Calculated properties

Within DFT-r2SCAN, the Na2 O3 Si1 (100) surface (space group Cmc2₁, no. 36) is found to have a surface formation energy of 0.5 J/m².
Within DFT-r2SCAN, the (111) surface of Ba3GeO5 (space group I4/mcm) is found to have a surface formation energy of 0.8 J/m².
Within r2SCAN+rVV10, the intermetallic Sc₂Mg₂Ru (001) surface (space group I4/mmm, no. 139) (same orientation, cut at a different position) is found to have a surface formation energy of 1.0 J/m².
the Li1 Mg1 N4 Ta1 Zr1 (221̄) surface (space group C2, no. 5) was studied in DFT-r2SCAN, where its surface formation energy equals 1.2 J/m².
The (10-11) surface of CdScHf2N2 (space group P63/mmc) was studied in DFT (LDA), where its surface formation energy equals 2.0 J/m².
Within r2SCAN+rVV10, the (112̄0) surface plane of cesium bismuth oxide Cs₃Bi₅O₉ (space group P31m, no. 157) (remark: may be polar) is found to have a surface formation energy of 0.4 J/m².
Within DFT-r2SCAN, the Ac1 Al1 Co1 La1 O6 (100) surface (space group P4₂/mmc, no. 131) (without spin polarization) is found to have a surface formation energy of 1.7 J/m².
Within DFT-r2SCAN, the (21̄2) surface plane of magnesium zinc gallium selenide Mg₈Zn₃GaSe₁₂ (space group P1, no. 1) is found to have a surface formation energy of 0.5 J/m².
The (101̄1) surface plane of nickel tin iodide Ni₂SnI₆ (space group R3m, no. 160) was studied in r2SCAN+rVV10, where its surface formation energy equals 0.2 J/m².
Within DFT-r2SCAN, the Ru4 Sc3 Tc4 Ti4 W1 (111) surface (space group Fm3̄m, no. 225) is found to have a surface formation energy of 2.5 J/m².
The (410) surface plane of zirconium sulfide Zr₂S (space group Pnma, no. 62) was studied in r2SCAN+rVV10, where its surface formation energy equals 1.8 J/m².
the intermetallic Zr₄W₃Mo₃Re₂ (011̄5) surface (space group R3̄m, no. 166) was studied in DFT-r2SCAN, where its surface formation energy equals 3.1 J/m².
The (01-12) surface of TlMo(PO4)3 (space group R-3) was studied in DFT-r2SCAN, where its surface formation energy equals 0.6 J/m².
the intermetallic Y₂Pt₄GaPb (101̄2) surface (space group P3̄m1, no. 164) was studied in DFT-PBEsol, where its surface formation energy equals 1.2 J/m².
Within DFT-r2SCAN, the (0001) surface plane of zirconium tin carbide Zr₆Sn₃C₄ (space group P6₃/mmc, no. 194) is found to have a surface formation energy of 0.7 J/m².
The (010) surface plane of zirconium gallium germanide ZrGa₂Ge (space group Cmcm, no. 63) was studied in DFT-r2SCAN, where its surface formation energy equals 1.1 J/m².